First-principles data

* non-crystalline SiO2 with free OH at an areal density of 1.4 nm⁻², etch step (*O)3Si(OH) + HF(g) + H2O(g) → (*O)3SiF + H2O(g) + H2O(g) (HF replacing OH, with H2O as the proton's relay), at the Si that starts bonded to O at 1.62, O at 1.64, O at 1.64 and O at 1.66 Å, whose 1.62 Å bond breaks, 1.45 nm² cell: r2SCAN+rVV10 (remark: not checked against measurements; a lower adsorbed state, with the proton already passed, may exist; one patch of a glass that a learned potential made; one site of one small amorphous model; the surface is metastable, as it has a lower form) co-adsorption energy of both molecules before reaction (negative if bound) -1.23 eV